Computed values

KPb2AcCl8 in Pmmm, No. 47 / r2SCAN+rVV10 shifted to the HSE06 gap / energy at which direct absorption first reaches 1 per micrometre 4.94 eV / calculated absorption edge offset above E_g 0.58 eV / energy at which direct absorption first reaches 10 per micrometre 5.55 eV / direct absorption coefficient at 589 nm 0.00 per μm / η_max of an ideal 0.5 μm thick solar cell (direct transitions only) 0.0 %
CsBa2PuO5 in Immm / r2SCAN shifted to the HSE06 gap / energy at which direct absorption first reaches 1 per micrometre 3.51 eV / calculated absorption edge offset above E_g 0.81 eV / energy at which direct absorption first reaches 10 per micrometre 5.19 eV / direct absorption coefficient at 589 nm 0.00 per μm / η_max of an ideal 0.5 μm thick solar cell (direct transitions only) 2.0 %
C17H18O2 in P21, No. 4 / r2SCAN+rVV10 shifted to the HSE06 gap / energy at which direct absorption first reaches 1 per micrometre 4.46 eV / calculated absorption edge offset above E_g 0.04 eV / energy at which direct absorption first reaches 10 per micrometre 5.08 eV / direct absorption coefficient at 589 nm 0.00 per μm / η_max of an ideal 0.5 μm thick solar cell (direct transitions only) 0.0 %
K3Ta3Si2O13 in P-62m, No. 189 / r2SCAN shifted to the HSE06 gap / energy at which direct absorption first reaches 1 per micrometre 5.17 eV / calculated absorption edge offset above E_g 0.56 eV / energy at which direct absorption first reaches 10 per micrometre 5.41 eV / direct absorption coefficient at 589 nm 0.00 per μm / η_max of an ideal 0.5 μm thick solar cell (direct transitions only) 0.0 %